Computed values

Q: What does HSE06 give for a Sc_Pd× center (next to 4 Ga, 3 Mg and 1 Sc) in Ga₂Pd₄ScMg in R3̄m (32-atom simulation cell, with respect to the elemental phases) (remark: doubtful: it includes the strain energy of another functional's geometry)?
A: The E_form is 1.33 eV.

Q: What does PET-OMat-S (machine-learned potential) give for a Ge_Si× center (site 8 of 8) in Si₂CGe in Cm (48-atom simulation cell, with respect to the elemental phases)?
A: The E_form is 0.35 eV.

Q: What does HSE06 give for a Bᵢ× center in SnAgMg in I4/mmm (30-atom simulation cell, with respect to the elemental phases) (remark: doubtful: it includes the strain energy of another functional's geometry)?
A: The E_form is 2.60 eV.

Task: estimate the HSE06 result for a V_Pb× center (site 2 of 4) in ordered Pb₂SnS₁.₅Se₁.₅ in Pmm2 (24-atom simulation cell, with respect to the elemental phases) (remark: doubtful: it includes the strain energy of another functional's geometry).
Answer: E_form 1.68 eV

Task: estimate the HSE06 result for a neutral S vacancy in K2PbSSe in P-1 (30-atom cell, from the pure elements).
Answer: E_form 2.39 eV

Task: estimate the HSE06 result for a neutral P-on-Cu antisite (next to 10 Cu and 2 P) in Cu7P in Fm-3m (32-atom cell, Cu-rich) (remark: doubtful: it includes the strain energy of another functional's geometry).
Answer: E_form 0.70 eV

Q: What does HSE06 give for a V_S× center (site 3 of 4) in ordered TiSnS₂.₅Se₁.₅ in Cm (24-atom simulation cell, with respect to the elemental phases) (remark: doubtful: it includes the strain energy of another functional's geometry)?
A: The E_form is 1.04 eV.

Q: What does MACE-MPA-0+D3(BJ) (machine-learned potential) give for an I_S× center (site 1 of 2) in ZrS₂I₂ in C2/m (30-atom simulation cell, with respect to the elemental phases)?
A: The E_form is 0.40 eV.

Task: estimate the rVV10 result for a V_Sn× center (next to 3 S and 3 Se) in Sn₃TiS₆Se₂ in P3̄m1 (36-atom simulation cell, with respect to the elemental phases).
Answer: E_form 1.54 eV

Q: What does HSE06 give for a V_Se× center (next to 2 Ge and 1 Sn) in a sheet of Ge₆SnSe₈ (30-atom simulation cell, with respect to the elemental phases) (remark: doubtful: it includes the strain energy of another functional's geometry)?
A: The E_form is 1.29 eV.

Task: estimate the TM result for a neutral Ge vacancy (next to 2 Si and 2 Sn) in Sn5Ge3Si4 in P1 (24-atom cell, from the pure elements) (remark: doubtful: it includes the strain energy of another functional's geometry).
Answer: E_form 1.10 eV

Task: estimate the r2SCAN result for a V_Zn× center (7-fold site) in Zn₃RhCa₃ in P1̄ (28-atom simulation cell, with respect to the elemental phases).
Answer: E_form 0.66 eV